DFT results

hybrid DFT (HSE06) gives trigonal Ba-Mg-Au-Zn compound BaMgAu2Zn2 (P-3m1, No. 164) (remark: doubtful: it includes the strain energy of another functional's geometry) a ΔHf of -0.51 eV atom⁻¹.